DFT results

Task: estimate the DFT-PBE result for trigonal BiSn2Co7Ag2 (space group P3m1).
Answer: electronic density of states near the Fermi level (within about 0.4 eV) 1.153 states/eV per atom, spin polarization near EF -52.89 % and largest single-site spin moment (m_max) 1.742 μB

Q: What does DFT-r2SCAN give for hexagonal CrMo2TaN4 (space group P-6m2)?
A: The calculated energy band gap is 0.00 eV.

Q: What does DFT-HSE06 give for cubic potassium niobate (+3% biaxial strain parallel to (001))?
A: The calculated minimum direct band gap is 3.247 eV.

Q: What does DFT (LDA) give for CrB-type ZrCu?
A: The electronic density of states near the Fermi level (within about 0.2 eV) is 1.008 states/eV per atom and the average Fermi velocity is 2.268 10⁵ m/s.

Task: estimate the DFT-PBE result for monoclinic Sc4Y3N7 (space group C2/m).
Answer: lattice constant a 11.01 Å, unit-cell edge length b 3.314 Å, c-axis length 9.965 Å, density 5.000 g/cc, mean NN distance 2.298 Å and cell angle beta (conventional cell) 95.88 deg

Q: What does SevenNet-0 (machine-learned potential) give for orthorhombic ordered Ga0.75Al0.25P0.5Sb0.5 (space group Pmm2)?
A: The volume per atom is 24.8 Å³ per atom.

Q: What does DFT-PBEsol give for orthorhombic ordered HfGe0.5Si0.5O4 (space group Cmm2)?
A: The volume per atom is 10.5 Å³ per atom.

Q: What does DFT-r2SCAN give for trigonal Bi2Mg2Ca (space group P-3m1) (+3% strain applied along the [0001] axis)?
A: The calculated minimum direct band gap is 1.063 eV.

Task: estimate the RPBE result for a sheet of MoSnSe4 (uniaxially strained in-plane by +1.6%, normal to a shortest lattice vector).
Answer: work function 5.20 eV

Task: estimate the r2SCAN+rVV10 result for orthorhombic Mo2BiTlO6 (space group Pmm2) (-3% biaxial strain parallel to (100)).
Answer: distance from oxygen to the furthest atom in its first coordination sphere 2.194 Å and strain along the (100) plane normal 2.575 %

Q: What does DFT-r2SCAN give for orthorhombic Ni3CoSi8 (space group Pmmm) (-2% biaxial strain parallel to (001))?
A: The volume per atom is 12.4 Å³ per atom.

Q: What does DFT-r2SCAN give for pyrochlore lanthanum dititanate (+2% biaxial strain parallel to (110))?
A: The density is 5.545 g/cc, the mean NN distance is 2.072 Å, the d_min(La–first shell) is 2.271 Å, the distance from lanthanum to the furthest atom in its first coordination sphere is 2.285 Å and the strain along the (110) plane normal is -1.451 %.
When unstrained La2Ti2O7 (monoclinic layered perovskite, P21) is measured, the density is 5.78 g/cm³ (theoretical density from unit cell).

Q: What does DFT-r2SCAN give for Ru2CoNiSi8 (space group R-3m)?
A: The calculated energy band gap is 0.00 eV.

Task: estimate the DFT-r2SCAN result for tetragonal ordered Cd0.2Mg0.8O (space group I-4m2) (+0.8% biaxial strain parallel to (001)).
Answer: electron effective mass 0.40 mₑ

Q: What does DFT-PBE give for orthorhombic BVO4 (space group Cmmm) (remark: doubtful: it includes the strain energy of another functional's geometry)?
A: The formation energy per atom is -1.66 eV/atom.

Q: What does PBE+D3(BJ) give for rhombohedral ordered Sn0.5Ge0.5P (space group R3m)?
A: The density is 4.008 g/cc, the mean NN distance is 2.396 Å, the lattice constant a is 3.754 Å, the c-axis length is 25.80 Å and the average distance from the Sn site to its 3 nearest neighbors is 2.571 Å.

Q: What does DFT (LDA) give for hexagonal MoNbSe2Te2 (space group P-6m2) (P = 4.5 GPa) (remark: doubtful: the average over energy may be far from the value at the Fermi level itself, and can even change the other way)?
A: The electronic density of states near the Fermi level (within about 0.2 eV) is 0.790 states/eV per atom.

Q: What does DFT-PBE give for orthorhombic ordered In0.6Ga0.4P0.6As0.4 (space group Imm2)?
A: The formation energy per atom is -0.29 eV/atom.

Task: estimate the DFT (LDA) result for hexagonal YLaBr3Cl3 (space group P-6).
Answer: calculated minimum direct band gap 3.425 eV

Q: What does DFT-r2SCAN give for ZrPtS4 (space group C2/m)?
A: The electron effective mass is 0.42 mₑ.

Task: estimate the MACE-MPA-0+D3(BJ) (machine-learned potential) result for orthorhombic Zr2PbSrO6 (space group Amm2).
Answer: formation energy per atom -3.07 eV/atom

Task: estimate the PET-OMat-S (machine-learned potential) result for a sheet of SnPbSe2Te (remark: doubtful: it includes the strain energy of another functional's geometry).
Answer: formation energy per atom -0.28 eV/atom

Task: estimate the PET-MAD-S 1.6 (machine-learned potential) result for cubic SiTi (space group Fm-3m) ((001) in-plane biaxial strain of -1.5%, no out-of-plane cell relaxation).
Answer: minimum optical phonon frequency ω_min at the Γ point (imaginary modes negative) 421.0 cm^-1

Task: estimate the DFT-r2SCAN result for B2 PdMg (+2% strain applied along the [001] axis) (remark: doubtful).
Answer: strain energy Es -1.777 meV/atom

Q: What does PBE+U give for orthorhombic MoCoEu2O6 (space group Immm)?
A: The formation energy per atom is -2.48 eV/atom.

Q: What does GW (G₀W₀@PBE) give for β-gallium(II) sulfide (+3% biaxial strain parallel to (0001))?
A: The calculated minimum direct band gap is 1.972 eV.
In the lab, unstrained GaS (P63/mmc) shows a smallest direct gap of 2.83 eV (single crystal, 298 K, peak position, possibly excitonic, reflection peak).

Q: What does GFN1-xTB (tight binding) give for Al3InP4 (space group Amm2) (Imm2 order)?
A: The energy relative to the ordered P-43m structure is 3.861 meV/atom.

Q: What does DFT-PBEsol give for NaH6SO6F (space group R3)?
A: The electron effective mass is 0.64 mₑ.

Q: What does DFT-PBEsol give for monoclinic SnTiS2Se2 (space group C2/m) (+1% strain applied along the [010] axis)?
A: The electronic density of states near the Fermi level (within about 0.2 eV) is 0.288 states/eV per atom.

Q: What does PBE+D3(BJ) give for monoclinic Zn2SO4 (space group P2/c)?
A: The hole eff. mass (directional harmonic avg.) is 0.675 mₑ, the isotropic shear modulus μ (Hill approximation) is 22.69 GPa and the Young's modulus (Voigt–Reuss–Hill average) is 59.43 GPa.

Task: estimate the DFT-PBE result for CsBaClBr2 (space group P4/mmm) (on the lattice of CsPbClBr2).
Answer: calculated energy band gap 4.42 eV

Task: estimate the DFT-PBEsol result for HfMoSe5 (space group I4mm) (at 1 GPa).
Answer: lattice constant a 6.705 Å, c-axis length 12.03 Å, density 4.112 g/cc, mean NN distance 2.381 Å, d_min(Se–first shell) 2.319 Å and distance from selenium to the furthest atom in its first coordination sphere 2.509 Å